When the reaction Sc(acac)3(g) + SiCl4(g) → ScSi(s) + 9/2 C2H2(g) + 6 CO(g) + 4 H2(g) + 4 HCl(g) (acac: acetylacetonate) is calculated with r²SCAN+rVV10//rev-vdW-DF2 (remark: this method missed its lab check, putting depositions too far uphill), the reaction energy without zero-point or thermal corrections is 30.01 eV, the reaction free energy at 200 °C with each gas at 1 bar is 16.21 eV, the reaction free energy at 300 °C with each gas at 1 bar is 13.78 eV and the reaction free energy at 400 °C with each gas at 1 bar is 11.33 eV.
When vacancy-mediated migration of calcium in niobium diboride (NbB₂) (#191) (substitutional on the Nb site, paired with V_Nb) is calculated with RPBE on r²SCAN geometries (remark: not checked against measurements; activation energies built on it missed their lab check), the migration barrier within the (001) plane is 6.03 eV, the upper bound on the 3D migration barrier is 8.85 eV and the energy of the highest solute–vacancy exchange transition state above the lowest-energy solute–vacancy pair is 4.38 eV.
When an In atom (bonded to 5 O; 3.41 Å from the defect) at interstitial H (charge +1; as a hydroxyl; nearest metals Zn at 2.4 Å, In at 2.6 Å, In at 2.8 Å, In at 2.8 Å and In at 3.4 Å) in indium zinc oxide (amorphous, 2 In per 1 Zn) is calculated with LAK on r²SCAN geometries (remark: such values missed their lab check, which had only other elements; a learned potential made the glass; includes a lasting rearrangement of the glass), the C_Q (e²qQ/h) of ¹¹⁵In is 126 MHz.
We ran binary-encounter-Bethe (BEB) theory on Hartree-Fock orbitals with an ωB97M-V threshold on gaseous BHMe (name: hydrido(methyl)boron) (remark: this method missed its lab check) and found that its maximum total EI cross section is 5.60 Å².
We ran HISS on hydrogen interstitial close to the amorphous Al₂O₃/amorphous SiO₂ interface (within amorphous Al₂O₃, 2.6 Å off interface 1, attached to 1 O in charge state q = +1, to 2 Al in charge state q = -1) (remark: one site in one model; its depth differs with its charge; the same calculation in HSE06 missed its lab check) and found that its E(+1/-1) − E_V, with E_V of amorphous Al₂O₃ is 4.31 eV.
When Ge on Si's site next to interstitial K in alpha-quartz SiO2 (P3221) (charge 0, spin 1/2, about C1 symmetry, nucleus: Si with 4 O at 1.60 to 1.65 Å, 3.3 Å from the atom with the most spin) is calculated with PBEsol on HSE06 geometries (remark: this charge is never the stable one), the integrated spin magnetization in the atom's Voronoi volume is 0.005 electrons.
When an ordered monolayer of the carboxylic acid C12H24O2 (R-COOH → RCOO* + ½ H2, R = undecyl) on clean RuAl(110) surface (coverage 3.99 molecules nm⁻², 1 per surface cell) is calculated with optB88-vdW on rev-vdW-DF2 geometries (remark: not checked against measurements; r2SCAN+rVV10's magnetism here may be an artefact; noisy by about 0.05 eV), the surface work function prior to functionalisation is 4.91 eV.
We ran r²SCAN on r²SCAN+rVV10 geometries on a Cl atom (bonded to Hf; accepting an H bond from O; one of 3 alike) of intact adsorbed HfCl4 on amorphous Ta2O5 with 4.7 OH per nm² (coverage 0.79 per nm²) (remark: one small patch, and a learned potential made the glass; the surface is metastable, as it has a lower form) and found that its ground-state Bader charge of Cl is -0.66 e, its Q_Bader of Cl (final state, incl. core-hole charge) is 0.06 e, its core-hole-induced increase in the adsorbate's Bader electron count (overestimates CT) is 0.17 and its spread of the Cl 2p3/2 initial-state shifts across like atoms (highest minus lowest) is 0.08 eV.